First-principles data

HSE06 on r2SCAN+rVV10 geometries run on a free-standing (010) film of 6 cation layers cut from monoclinic (P21/c) Hf0.5Zr0.5O2, Hf and Zr in alternate planes, with 1 × (O added as a peroxide) on each face per 27 Å² cell (remark: this method missed its lab check; the k-mesh can miss a band edge) finished: depth of the bulk valence band maximum below the average of the two surface vacuum levels = 8.89 eV
r2SCAN+rVV10 run on unsupported (-101) nanosheet comprising 5 cationic layers of m-ZrO₂ (P21/c), bare surfaces (remark: not checked against measurements; the k-mesh can miss a band edge) finished: ionisation potential averaged over the two faces = 6.67 eV, E_vac − E_CBM averaged over both faces = 2.45 eV, calculated VBM–CBM gap (counting any surface states) = 4.23 eV
one-shot HSE06 on r2SCAN+rVV10 orbitals and geometries run on slab model of the orthorhombic Pca21 HfO₂ (111) surface (free-standing, 3 cation layers), polar axis: c, in-plane lattice: relaxed, reference area: as cut, adsorbates: none (remark: this method missed its lab check; the k-mesh can miss a band edge) finished: ionisation energy from the bulk band edge (polarisation's positive face) = 7.43 eV, ionization energy from the bulk VBM at the negative polar surface = 8.82 eV